Computed values

NiBi2 (C2/m), r2SCAN structure, axes b < c < a; HSE06 + Boltzmann transport with a constant relaxation time (remark: the same calculation in r2SCAN missed its lab check on Hall coefficients for a constant mean free path; the mean Hall coefficient's sign depends on the scattering that is assumed); ordinary weak-field Hall coefficient at 295 K (negative if electron-like) (averaged over directions): -0.502 ×10⁻¹⁰ m³/C